First-principles data

Si(100)-2×1 slab with the dangling bond of every dimer atom saturated by one H, reaction Si-H* + Ge(OEt)4 → Si-Ge(OEt)3* + EtOH (ligand exchange on a hydrogen-ended surface), slab area 1.18 nm² per cell by HSE06-D3(BJ)//r2SCAN+rVV10 (remark: crowded by its periodic images; its k-points omit Γ, so the gap may be too wide) -> calculated band gap of the thin slab at the transition state (surface states included) 2.11 eV
amorphous oxide with a metal composition of In:Ga:Zn = 1:1:4, H atom (of a hydroxyl; nearest O at 0.984 and 1.71 Å; its O has Zn at 2.07 Å (which has 5 O), In at 2.25 Å (4 O), In at 2.27 Å (6 O)) at an O vacancy holding two H (charge +2; as one H on metal and a hydroxyl; the missing O was bonded to 2 In and 2 Zn; nearest metals In at 1.9 Å, Zn at 2.1 Å, Zn at 2.2 Å, Ga at 3.1 Å and In at 3.2 Å) by HSE06 on r2SCAN geometries (remark: such values missed their lab check, which had only other elements; a learned potential made the glass) -> ²H quadrupolar coupling constant (C_Q) 0.230 MHz, electric field gradient asymmetry parameter 0.06
TiCpCl3 adsorbed on Al-terminated Al3Ti(110) precovered with 2.9 CH3CH(CH2)CH3 per nm², cell cross-section 1.4 nm^2 by rev-vdW-DF2 (remark: the program warned about an electronic state; the search may have missed a lower arrangement of the layer) -> net adsorbate charge (Bader partitioning of the electron density) -0.86 e, work-function difference between the surface with and without the adsorbate -0.50 eV, harmonic ν_max of the adsorbate 3153 cm⁻¹
interstitial O in amorphous InGaZnO4 of low density (4.75 g/cm³), at a site where it rests at charge 0 as a peroxide ion, with O bonded to Ga at 1.90 Å, In at 2.28 Å, and O bonded to Zn at 2.15 Å, In at 2.25 Å, In at 2.26 Å by HISS (remark: a learned potential made the glass; not checked against measurements, and a related check on crystals missed; a single hole may be bound too weakly; one site in one model; includes a lasting rearrangement of the glass; a lower form of another sort isn't counted) -> effective correlation energy U -1.43 eV
Si2CN4 (space group Aea2, orthorhombic), C-site Sb (Sb_C), Δμ_Sb = 0 eV, Δμ_C = 0 eV, relative to the elemental phases by r2SCAN with HSE06 band edges (remark: the host itself is unstable; the chemical potentials are unsure; not converged with the cell's size; not checked against measurements) -> defect formation energy ΔHD,q (q = +1, EF = EV) 3.27 eV, defect formation energy ΔHD,q (q = -1, EF = EV) 5.88 eV, defect formation energy ΔHD,q (q = -2, EF = EV) 10.84 eV, formation energy with the Fermi level at midgap 3.00 eV
AlN(10-10), with one NH2 on each top Al and one H on each top N, reaction N-H* + SiCl4 → N-SiCl3* + HCl (first ligand exchange), 0.93 nm² cell by transition-state theory on r2SCAN+rVV10 (remark: this method missed its lab check on barriers; the products lie above the transition state; the saddle may be that of another motion) -> log₁₀ of the first-order rate constant for reaction from the adsorbed state, in s⁻¹, at 400 °C 8.8
Al(111) (clean surface), F atom (bonded to Al of the surface; one of 2 alike) of reacted F2 (split into 2 × F (on Al)), surface coverage 0.91 nm⁻² by RPBE ΔSCF on r2SCAN+rVV10 geometries (remark: not checked against measurements; other products may be lower) -> F 1s XPS BE shift (ref. F bonded to F in F2 gas, adsorbate-free surface WF added) -8.93 eV
H abstraction from CH3CH2I* forming CH3CHI* and H* on Rh(111) functionalized with 1.9 acac per nm², 1.57 nm² cell, acac: acetylacetonate by r2SCAN+rVV10//rev-vdW-DF2 (remark: the same calculation in rev-vdW-DF2 missed its lab check on clean surfaces' barriers; the slab's lower magnetic state isn't used) -> activation energy (Ea) relative to the adsorbed reactant state 0.73 eV, reverse barrier referenced to the products adsorbed separately 0.76 eV